* a-SiO2 (4.1 OH/nm²), F atom (in F3W; bonded to W; accepting an H bond from O; one of 3 alike) of the adsorbed product of the step O-H* + (O)2WF4* → (O)3WF3* + HF (earlier: WF6 binds at O-H and loses F as HF, then the grafted group loses F as HF to another O-H), surface coverage 0.69 nm⁻²: PBEsol ΔSCF on r2SCAN+rVV10 geometries (remark: its lab check passed, but had no case like this; one small patch, and a learned potential made the glass; the surface is metastable, as it has a lower form; the product may have lower forms) F 1s BE (vs. E_vac of the adsorbate-free surface, one-point calibration to experiment) 691.52 eV
* a-Al2O3 (7.2 OH/nm²), F atom (bonded to C, and to Al of the surface) of intact adsorbed CH2F2, surface coverage 0.90 nm⁻²: r2SCAN ΔSCF on r2SCAN+rVV10 geometries (remark: its lab check passed, but had no case like this; one small patch, and a learned potential made the glass; the surface is metastable, as it has a lower form) F 1s BE (vs. E_vac of the adsorbate-free surface, one-point calibration to experiment) 693.57 eV
* hydroxylated m-HfO2(-111) with terminal and bridging OH coverages of 2.3 and 2.3 nm⁻², F atom (bonded to W; F-W 1.84 Å; one of 2 alike) of intact adsorbed WF6, surface coverage 0.76 nm⁻²: HSE06 ΔSCF on r2SCAN+rVV10 geometries (remark: its lab check passed, but had no case like this) F 1s BE (vs. E_vac of the adsorbate-free surface, one-point calibration to experiment) 690.39 eV